Computed values

With DFT (PBE), we obtain for the (010) surface of PdNiGe (Amm2) (11.1 Å film) a surface energy γ of 1.50 J m⁻².
With DFT (LDA), we obtain for the (100) thallium gallium selenide surface (#140) (15.6 Å slab) a surface energy γ of 0.28 J m⁻².
Calculations on the (11-20) ordered Ga0.25Al0.75Sb surface (#160) (11.0 Å slab) with DFT (LDA) (remark: doubtful: it includes the strain energy of another functional's geometry) yield a surface energy γ of 0.71 J m⁻².
With MACE-MPA-0 (machine-learned potential), we obtain for the (110) zinc-blende indium mononitride surface (3.6 Å slab) a surface energy γ of 0.99 J m⁻².